First-principles data

## Fe2HfO6Pb in #38, neutral O interstitial (O_{i}), 30-site supercell
DFT (PBEsol) results
remark: not the ground state
total spin moment ms of the cell: 30 μB
highest spin magnetic moment among all atomic sites: 3.666 μB

## CoIr2Pt in #160, neutral Ir vacancy (VIr) (next to 9 Ir and 3 Pt), 36-atom supercell, referenced to the pure elements
hybrid DFT (HSE06) results
remark: doubtful: it includes the strain energy of another functional's geometry
formation enthalpy: 1.34 eV

## AuInTe4 in #2
HSE12s results
remark: doubtful
atomic volume: 30.9 Å^3/atom

## MoSe6TaW in #8
rVV10 results
atomic volume: 21.7 Å^3/atom

## MgTe5Y4 in #87, neutral B in an interstitial position (B_{i}), 30-atom supercell, referenced to the pure elements
DFT (PBEsol) results
formation enthalpy: 1.65 eV

## BLaMn2Si2 in #123, Ga on the Si site (GaSi), 1-in-8 replacement
hybrid DFT (HSE06) results
density of states within about 0.4 eV of the Fermi energy: 0.182 states/eV per atom
spin polarization ratio near the Fermi energy: 30.07 %
total spin moment ms of the cell: 8.259 μB
highest spin magnetic moment among all atomic sites: 1.407 μB

## cooperite (platinum(II) sulfide), Bi on the Pt site (BiPt), 1-in-16 replacement
TASK results
calculated largest gap near EF: 0.762 eV
calculated E_LUMO − E_HOMO: 0.000 eV
expt.: undoped PtS (P42/mmc): band gap = 0.64 eV (thermal gap)

## TiTa2Ge6 in C222
PET-OMAD-S (machine-learned potential) results
E_f: -0.39 eV/atom